First-principles data

[transition-state theory on optB88-vdW//r²SCAN+rVV10] Mo (110), bare, reaction Hf(NMe2)4 → Hf(NMe2)3* + NMe2* (Hf(NMe2)4 = tetrakis(dimethylamido)hafnium) at a full inhibitor layer of pyridine (bound by pyridine → C5H4N* + ½ H2; 4.6 per nm²), 1.54 nm² slab cell, gas phase at 10 Pa (remark: not checked against measurements; a higher saddle may lie on the way; with estimated vibrations): common logarithm of the forward reaction rate coefficient (per second, from the adsorbed state) at 250 °C = -27.8